Computed values

Formula; Space group; Functional; Result
monoclinic Cs₂As₂OF₁₀; P2₁/m, #11; DFT (r2SCAN); "5p-projected electron count per Cs site in the occupied bands 6.0; DOS-weighted average of E − E_VBM over occupied Cs 5p states -4.45 eV; 4s-projected electron count per As site in the occupied bands 0.6; DOS-weighted average of E − E_VBM over occupied As 4s states -9.27 eV; 4p-projected electron count per As site in the occupied bands 1.0; DOS-weighted average of E − E_VBM over occupied As 4p states -5.35 eV"
hexagonal Sr₂(NO₃)(OH)₃; P6̄2m, #189; DFT (r2SCAN); "2p-projected electron count per N site in the occupied bands 1.8; DOS-weighted average of E − E_VBM over occupied N 2p states -8.24 eV; 1s-projected electron count per H site in the occupied bands 0.3; DOS-weighted average of E − E_VBM over occupied H 1s states -4.10 eV; 2p-projected electron count per O site in the occupied bands 4.8; DOS-weighted average of E − E_VBM over occupied O 2p states -2.12 eV"
Ca2Y3Pt4; P21/c; DFT (r2SCAN); "4d-projected electron count per Y site in the occupied bands 2.1; Y 4d-band center vs. E_F (occupied states) -2.76 eV; 5d-projected electron count per Pt site in the occupied bands 9.2; Pt 5d-band center vs. E_F (occupied states) -3.37 eV"
monoclinic K₂Cu₂PuTe₄; C2/m, #12; r2SCAN+rVV10; "3p-projected electron count per K site in the occupied bands 6.0; K 3p-band center vs. E_F (occupied states) -14.39 eV; 3d-projected electron count per Cu site in the occupied bands 9.8; Cu 3d-band center vs. E_F (occupied states) -2.29 eV; 6d-projected electron count per Pu site in the occupied bands 2.4; 5f-projected electron count per Pu site in the occupied bands 5.3"
C10H14ClN5O4; P21/m; r2SCAN+rVV10; "2p-projected electron count per N site in the occupied bands 3.6; DOS-weighted average of E − E_VBM over occupied N 2p states -6.44 eV; 3p-projected electron count per Cl site in the occupied bands 5.7; DOS-weighted average of E − E_VBM over occupied Cl 3p states -0.30 eV"
monoclinic Zr₂TiPd₄As₄; Pm, #6; DFT (r2SCAN); "4s-projected electron count per As site in the occupied bands 1.6; As 4s-band center vs. E_F (occupied states) -12.01 eV; 4p-projected electron count per As site in the occupied bands 3.7; As 4p-band center vs. E_F (occupied states) -4.07 eV"
Ba4SbAs2; I-42d; r2SCAN+rVV10; "4s-projected electron count per As site in the occupied bands 1.8; As 4s-band center vs. E_F (occupied states) -8.77 eV; 4p-projected electron count per As site in the occupied bands 4.8; As 4p-band center vs. E_F (occupied states) -0.73 eV"
orthorhombic La₈Al₂Sn; Immm, #71; DFT (r2SCAN); "5d-projected electron count per La site in the occupied bands 2.3; La 5d-band center vs. E_F (occupied states) -1.26 eV; 4f-projected electron count per La site in the occupied bands 0.1; La 4f-band center vs. E_F (occupied states) -0.87 eV; 3p-projected electron count per Al site in the occupied bands 2.0; Al 3p-band center vs. E_F (occupied states) -1.39 eV"
C2H6TeSBr4; P-1; r2SCAN+rVV10; "3p-projected electron count per S site in the occupied bands 4.0; 4p-projected electron count per Br site in the occupied bands 5.3; DOS-weighted average of E − E_VBM over occupied Br 4p states -1.76 eV"
rhombohedral Rb₄NaCe₃Se₈; R3̄m, #166; r2SCAN+rVV10; "4p-projected electron count per Rb site in the occupied bands 6.0; Rb 4p-band center vs. E_F (occupied states) -11.04 eV; 5d-projected electron count per Ce site in the occupied bands 2.0; 4f-projected electron count per Ce site in the occupied bands 1.0; Ce 4f-band center vs. E_F (occupied states) -0.97 eV; 4p-projected electron count per Se site in the occupied bands 4.8"
monoclinic ZrTiCo₂Sb₂; Pm, #6; DFT (r2SCAN); "4d-projected electron count per Zr site in the occupied bands 3.2; DOS-weighted average of E − E_VBM over occupied Zr 4d states -2.02 eV; 3d-projected electron count per Ti site in the occupied bands 2.9; DOS-weighted average of E − E_VBM over occupied Ti 3d states -1.42 eV; 3d-projected electron count per Co site in the occupied bands 8.1; DOS-weighted average of E − E_VBM over occupied Co 3d states -1.25 eV"
orthorhombic LiAg₂CuCl₄; Pmn2₁, #31; DFT (r2SCAN); "4d-projected electron count per Ag site in the occupied bands 9.9; DOS-weighted average of E − E_VBM over occupied Ag 4d states -3.00 eV; 3d-projected electron count per Cu site in the occupied bands 9.9; DOS-weighted average of E − E_VBM over occupied Cu 3d states -0.40 eV; 3p-projected electron count per Cl site in the occupied bands 5.6; DOS-weighted average of E − E_VBM over occupied Cl 3p states -4.32 eV"
monoclinic CePuO₅; C2/c, #15; r2SCAN+U; "5f-projected electron count per Pu site in the occupied bands 4.7; DOS-weighted average of E − E_VBM over occupied Pu 5f states -2.21 eV; 2p-projected electron count per O site in the occupied bands 4.5; DOS-weighted average of E − E_VBM over occupied O 2p states -2.66 eV"
rhombohedral La₂GeAt₂; R3̄m, #166; r2SCAN+rVV10; "4p-projected electron count per Ge site in the occupied bands 3.3; DOS-weighted average of E − E_VBM over occupied Ge 4p states -0.53 eV; 6p-projected electron count per At site in the occupied bands 5.2; DOS-weighted average of E − E_VBM over occupied At 6p states -2.72 eV"
triclinic TlPd(SO₄)₂; P1̄, #2; DFT (r2SCAN); "3p-projected electron count per S site in the occupied bands 1.2; DOS-weighted average of E − E_VBM over occupied S 3p states -6.84 eV; 2p-projected electron count per O site in the occupied bands 4.8; DOS-weighted average of E − E_VBM over occupied O 2p states -3.71 eV"
monoclinic MgAg₄Al₃; C2/m, #12; DFT (r2SCAN); "4d-projected electron count per Ag site in the occupied bands 9.8; Ag 4d-band center vs. E_F (occupied states) -6.03 eV; 3p-projected electron count per Al site in the occupied bands 2.7; Al 3p-band center vs. E_F (occupied states) -3.90 eV"